Simulation summary

The (001) surface of CdO in No. 225 (11.8-Å-thick slab) was studied in GGA-PBEsol, where its surface energy equals 0.69 J/m2. When CdO (Fm-3m) is measured, the mean surface energy is 0.5 J/m² (rough surface enthalpy from heat of dissolution of powder, heat of solution calorimetry). The (010) surface of PbSi2Ge3 in No. 44 (6.1-Å-thick slab) was studied in r2SCAN meta-GGA (remark: doubtful: it includes the strain energy of another functional's geometry), where its surface energy equals 1.07 J/m2.